Computed values

r²SCAN+rVV10 predicts that the etch step (*O)2Si(OH)2 + HF(g) → (*O)SiF(OH)2 + *OH (HF breaking the Si-O back bond) on hydroxylated (0001) surface of α-quartz SiO2 with 9.7 geminal silanol groups nm⁻² (1.44 nm² cell) has a Bader charge of the reacting O atom at the transition state of -1.57 e, a Bader charge of the reacting Si atom at the transition state of 3.34 e, a Bader charge of the reacting F atom at the transition state of -0.81 e and a Bader charge of the reacting H atom at the transition state of 0.67 e.